Within PBE, Zr2SnSiO8 (I-4m2) is found to have a static dielectric constant of 37.
a (001)-oriented orthorhombic FeCo2 surface (Cmcm, No. 63) (10.2 Å thick film) was studied in PBEsol, where its magnetic moment equals 1.9 μB per atom.